Simulation summary

formula & space group & case & theory & contrast of the reflectance between polarisations at 555 nm [points] \\
\hline
vulcanite CuTe & #59 & - & r2SCAN & 69 \\
Ba2Sr2Hg & I4/mmm & wavelength: 555, thickness: 10 & PBEsol & 13 \\
ZnSe & Fm-3m & - & r2SCAN & 0 \\